We ran r2SCAN+U+rVV10 on C<sub>2</sub>H<sub>6</sub>KO<sub>10</sub>P<sub>2</sub>V<sub>2</sub> [P-1, #2] and found that its magnetic moment per atom is 0.04 Bohr magnetons per atom.

When BaSrCa4 [F-43m] is calculated with DFT-r2SCAN, the magnetic moment per atom is 0.00 Bohr magnetons per atom.

When CuGa2O4 [I41/amd] is calculated with r2SCAN+U, the magnetic moment per atom is 0.00 Bohr magnetons per atom.

We ran DFT-r2SCAN on Au<sub>3</sub>Eu [Cmcm, #63] and found that its magnetic moment per atom is 0.00 Bohr magnetons per atom.